Calculated properties

pyrochroite Mn(OH)2 (P-3m1) | r2SCAN+rVV10 | D_calc: 3.41 g/cm³ | E_hull (compound itself excluded from the hull): 3 meV/atom | E_coh: 4.18 eV atom⁻¹ [expt.: density = 3.258 g/cm³ (pyrochroite, 291 K, specific gravity)]
Ti6GaSn (P-3m1) | GGA-PBE | D_calc: 5.73 g/cm³ | E_hull (compound itself excluded from the hull): 10 meV/atom | E_coh: 4.99 eV atom⁻¹ | density of states at the Fermi energy: 0.70 per eV per atom
Ti3Rb4Si4O16 (No. 160) | r2SCAN meta-GGA | D_calc: 3.20 g/cm³ | E_hull (compound itself excluded from the hull): 42 meV/atom | E_coh: 5.94 eV atom⁻¹
VFeCaO5 (No. 15) | r2SCAN meta-GGA | D_calc: 3.85 g/cm³ | E_hull (compound itself excluded from the hull): 30 meV/atom | E_coh: 5.77 eV atom⁻¹
CoCsF4 (No. 189) | r2SCAN+U | D_calc: 4.34 g/cm³
ReLaBa2O6 (No. 87) | r2SCAN meta-GGA | D_calc: 7.29 g/cm³ | E_hull (compound itself excluded from the hull): 31 meV/atom | E_coh: 6.08 eV atom⁻¹ | density of states at the Fermi energy: 0.27 per eV per atom
SrLi2GeS4 (No. 121) | r2SCAN meta-GGA | D_calc: 2.98 g/cm³ | E_hull (compound itself excluded from the hull): -40 meV/atom | E_coh: 4.02 eV atom⁻¹ [expt.: density = 3.027 g/cm³ (tetragonal, calculated from X-ray cell)]
Al3Fe3O8 (No. 166) | GGA-PBE | D_calc: 4.44 g/cm³ | E_hull (compound itself excluded from the hull): 96 meV/atom | E_coh: 5.62 eV atom⁻¹ | density of states at the Fermi energy: 0.25 per eV per atom
Hf2N2Te (No. 42) | r2SCAN meta-GGA | D_calc: 9.59 g/cm³ | E_hull (compound itself excluded from the hull): 102 meV/atom | E_coh: 6.47 eV atom⁻¹
Cu3Ba2Cs2F12 (No. 12) | GGA-PBE | D_calc: 4.89 g/cm³ | E_hull (compound itself excluded from the hull): 21 meV/atom | E_coh: 4.11 eV atom⁻¹
AlLiK2H6 (No. 166) | r2SCAN meta-GGA | D_calc: 1.62 g/cm³ | E_hull (compound itself excluded from the hull): -21 meV/atom | E_coh: 2.46 eV atom⁻¹ [expt.: density = 1.571 g/cm³]
Li7ONS (No. 107) | r2SCAN+rVV10 | D_calc: 1.83 g/cm³ | E_hull (compound itself excluded from the hull): 65 meV/atom | E_coh: 3.38 eV atom⁻¹
Ir2Sr2Rb2O9 (No. 143) | r2SCAN meta-GGA | D_calc: 5.99 g/cm³ | E_hull (compound itself excluded from the hull): 31 meV/atom | E_coh: 4.65 eV atom⁻¹
Co3Mn2CeP3 (No. 63) | GGA-PBE | D_calc: 7.33 g/cm³ | E_hull (compound itself excluded from the hull): 54 meV/atom | E_coh: 4.93 eV atom⁻¹ | density of states at the Fermi energy: 0.70 per eV per atom
Ca2MoCl6 (Pmm2) | r2SCAN+rVV10 | D_calc: 2.87 g/cm³ | E_hull (compound itself excluded from the hull): 119 meV/atom | E_coh: 4.19 eV atom⁻¹
N2S4O4 (No. 1) | PBE+D3 | D_calc: 2.12 g/cm³
monoclinic V6C5 (No. 12) | GGA-PBE | D_calc: 5.65 g/cm³ | E_hull (compound itself excluded from the hull): -23 meV/atom | E_coh: 7.08 eV atom⁻¹ | density of states at the Fermi energy: 0.57 per eV per atom
PaAsTe (No. 139) | r2SCAN+rVV10 | D_calc: 9.54 g/cm³ | E_hull (compound itself excluded from the hull): -4 meV/atom | E_coh: 5.20 eV atom⁻¹ | density of states at the Fermi energy: 0.74 per eV per atom
V4H7 (No. 215) | r2SCAN meta-GGA | D_calc: 4.90 g/cm³ | E_hull (compound itself excluded from the hull): 54 meV/atom | E_coh: 3.41 eV atom⁻¹ | density of states at the Fermi energy: 0.41 per eV per atom
AgKS (No. 70) | r2SCAN+rVV10 | D_calc: 3.54 g/cm³ | E_hull (compound itself excluded from the hull): 74 meV/atom | E_coh: 3.10 eV atom⁻¹
PaLuO4 (No. 141) | r2SCAN meta-GGA | D_calc: 10.37 g/cm³ | E_hull (compound itself excluded from the hull): -126 meV/atom | E_coh: 7.66 eV atom⁻¹
ZnIn2Se4 (zinc indium selenide) (No. 111) | r2SCAN+rVV10 | D_calc: 5.41 g/cm³ | E_hull (compound itself excluded from the hull): -17 meV/atom | E_coh: 3.28 eV atom⁻¹ [expt.: ZnIn2Se4 (defect chalcopyrite, I-4): density = 5.44 g/cm³]
LiMg3Mn2H12 (R-3m) | r2SCAN meta-GGA | D_calc: 2.42 g/cm³ | E_coh: 2.47 eV atom⁻¹ | density of states at the Fermi energy: 0.136 per eV per atom
P2H3Br3 (No. 2) | r2SCAN+D4 | D_calc: 2.96 g/cm³ | E_hull (compound itself excluded from the hull): 42 meV/atom
RuRh2Pd5 (P4/mmm) | GGA-PBE | D_calc: 11.78 g/cm³ | E_hull (compound itself excluded from the hull): 5 meV/atom | E_coh: 4.59 eV atom⁻¹ | density of states at the Fermi energy: 1.61 per eV per atom
Mn2NaAsSe (No. 99) | r2SCAN meta-GGA | D_calc: 3.91 g/cm³ | E_coh: 3.38 eV atom⁻¹
CsSi2O3N (No. 24) | r2SCAN+rVV10 | D_calc: 3.85 g/cm³ | E_hull (compound itself excluded from the hull): -20 meV/atom | E_coh: 5.87 eV atom⁻¹
PbPdLu (No. 186) | r2SCAN meta-GGA | D_calc: 12.04 g/cm³ | E_hull (compound itself excluded from the hull): 53 meV/atom | E_coh: 4.43 eV atom⁻¹ | density of states at the Fermi energy: 0.67 per eV per atom
CaLiAs (No. 189) | r2SCAN+rVV10 | D_calc: 3.27 g/cm³ | E_hull (compound itself excluded from the hull): 7 meV/atom | E_coh: 3.53 eV atom⁻¹
BaGa2O4 (barium gallate) (No. 182) | r2SCAN meta-GGA | D_calc: 5.08 g/cm³ | E_hull (compound itself excluded from the hull): 29 meV/atom | E_coh: 5.15 eV atom⁻¹
PbSbO2I (No. 12) | vdW-DF-cx | D_calc: 7.59 g/cm³ | E_hull (compound itself excluded from the hull): 11 meV/atom
RhRuCaP2 (No. 129) | r2SCAN meta-GGA | D_calc: 6.40 g/cm³ | E_coh: 5.15 eV atom⁻¹ | density of states at the Fermi energy: 0.451 per eV per atom